Computed values

| formula | system | functional | remark | result |
|---|---|---|---|---|
| Mo(110) with 0.9 Cl per nm² on its terrace | etch step *MoCl + *Cl → MoCl2(g) (the Mo is an adatom, and takes Cl from the terrace), 1.12 nm² cell | rev-vdW-DF2//r²SCAN+rVV10 | not checked against measurements; the initial surface has a lower form; the open-shell product is less sure | ΔE to the separated products 5.86 eV |
| surface reaction Ru(CH$_2$C(CH)CH$_2$)_ads → Ru_ads + CH$_2$C(CH)CH$_2$_ads on Ru(10$\bar{1}$1) | - | RPBE//rev-vdW-DF2 | this method puts whole depositions too far uphill | ΔE of reaction with adsorbates at infinite separation 0.12 eV |